WPt6Cu (space group #123) / r2SCAN meta-GGA / mean Bader charge on tungsten atoms: 1.47 e / mean Bader charge on platinum atoms: -0.32 e / mean Bader charge on copper atoms: 0.42 e
K3Ca2PaS6 (space group #12) / r2SCAN+rVV10 / mean Bader charge on potassium atoms: 0.80 e / mean Bader charge on calcium atoms: 1.52 e / mean Bader charge on protactinium atoms: 2.37 e / mean Bader charge on sulfur atoms: -1.30 e